magnesium hexafluorogermanate [P3̄1c]; SevenNet-0 (machine-learned potential); bulk modulus K 39 GPa
GeNi₃Pd₃Si₅ [P4mm], uniaxially strained by -1.2% along [110]; MGGAC; electronic density of states near the Fermi level (within about 0.4 eV) 0.278 states/eV per atom
Bi₄GeSnTe₈ [Cm], uniaxially strained by +3% along [010]; vdW-DF-C09; strain energy per atom 3.884 meV atom⁻¹; uniaxial stress (+ tensile, − compressive) 1.295 GPa
CN₂Nd₂O₂ [P3̄m1]; HSE06; magnetic moment per atom 0.86 Bohr magnetons per atom
Ge₂Ir₅Ni₂Si₂ [P3m1]; MACE-MPA-0 (machine-learned potential); formation energy -0.26 eV atom⁻¹
WMoO6, sheet, -0.8% biaxial strain in its plane; PBEsol; electron effective mass 0.42 m0
VFe8 [I4/mmm]; PBEsol (remark: doubtful); a-axis lattice constant 8.362 angstrom; unit cell dimension c 2.841 angstrom; density 8.320 g/cm³; average nearest-neighbor distance 2.424 angstrom; smallest first-neighbour distance of vanadium 2.432 angstrom; maximum first-shell V–neighbour separation r_max 2.432 angstrom
I₂Li₅N [Immm]; PBEsol+D3(BJ); formation energy -1.12 eV atom⁻¹